Computed values

[r²SCAN] Na2TeO4 (Pbcn): bulk modulus = 72 GPa
[r²SCAN] B2 C1 Pu1 (R-3m): volume = 11.5 Å³ per atom
[HSE] Rb1 Se8 Ti5 (C2/m): calculated least direct gap = 0.78 eV
[r²SCAN] Cr1 Cu1 S4 Zr1 (P2/m): largest spin moment within a sphere = 2.74 μB
[r2SCAN+rVV10] C₁₆H₂₂La₂O₁₄P₄ (P-1): distance to the next valence band = 0.18 eV
[r²SCAN] ZnH₄C₄O₄ (C2/c): electron mass (at 23° from a) = 3.3 m_e, electron mass (along b) = 3.8 m_e, electron mass (along [101]) = 9.1 m_e
[r2SCAN+rVV10] La1 N3 O9 (P2₁/c): electrons per atom (filled shells, La 5d) = 1.1, band centre from the valence band top (filled shells, La 5d) = -4.04 eV, electrons per atom (filled shells, La 4f) = 0.2, band centre from the valence band top (filled shells, La 4f) = -2.10 eV, electrons per atom (filled shells, N 2p) = 1.8, band centre from the valence band top (filled shells, N 2p) = -7.51 eV
[r²SCAN] MnCuSb (F-43m): formation energy = -0.13 eV per atom
[r²SCAN] CaC2O4 (C2/m): mean Bader charge (Ca) = 1.67 e, mean Bader charge (C) = 1.76 e, mean Bader charge (O) = -1.30 e
[r²SCAN] Pd4 Sc1 Sn2 Y1 (R-3m): states at Fermi level with spin-orbit coupling = 0.46 per eV per atom
[r²SCAN] Hf1 Rh1 Ti4 (C2/m): elastic constant (C46) = 6.4 GPa
[r2SCAN shifted to the HSE06 gap] Bi1 K1 Mo2 O8 (P-3m1): refractive index at long wavelengths = 1.92, electronic permittivity = 3.69, refractive index at 589 nm = 1.98, birefringence at long wavelengths = 0.017, birefringence at 589 nm = 0.008, Abbe number = 22
[r2SCAN+U] CoPdF6 (R-3): mean Bader charge (Co) = 1.67 e, mean Bader charge (Pd) = 1.89 e, mean Bader charge (F) = -0.59 e
[r2SCAN+U] Hg3VTe2F6 (C2/m): magnetic moment = 0.08 μB per atom
[r²SCAN] Sr2Zn2SnSi (P-6m2): interband ε2 (3 eV) = 11, interband ε2 (5 eV) = 6.7
[r2SCAN+rVV10] Pu2 Rb3 Se6 Zr1 (C2/m): formation energy = -1.73 eV per atom